Formula	Symmetry	Case	Theory	Isotropic ¹⁷O hyperfine constant A_iso [MHz]	¹⁷O anisotropic hfi parameter (A∥ − a)/2 [MHz]	¹⁷O nuclear quadrupole coupling e²Qq/h [MHz]	Atomic spin population (Voronoi partitioning) [electrons]
monoclinic HfO2	P21/c	Ti on Hf's site next to interstitial Li, charge 0, spin 1/2, about C1 symmetry, nucleus: O with 1 Ti at 2.02 Å and 2 Hf at 2.03 Å, 2.02 Å from the atom with the most spin	DD-PBE0 on HSE06 geometries	2.29	-2.32	0.92	0.015